Computed values

compound; symmetry; system; theory; remark; result
InZr₂B; R3̄m, no. 166; -; DFT-r2SCAN; -; "density of states N(E) averaged over approximately EF ± 0.2 eV 0.529 states/eV per atom; average vF 4.628 10⁵ m/s"
Co₂Gd₂Mg₃; C2/m, no. 12; -; BEEF-vdW; doubtful; "density of states N(E) averaged over approximately EF ± 0.2 eV 0.732 states/eV per atom; near-EF spin polarization -0.46 %; largest local magnetic moment (spin contribution) 6.881 μB"
V₃TeSe; Cmcm, no. 63; -; r2SCAN+rVV10; doubtful; density of states N(E) averaged over approximately EF ± 0.2 eV 0.776 states/eV per atom
Cu₆AgNi; P2/m, no. 10; pressure: 5 GPa; DFT (LDA); -; density of states N(E) averaged over approximately EF ± 0.2 eV 0.351 states/eV per atom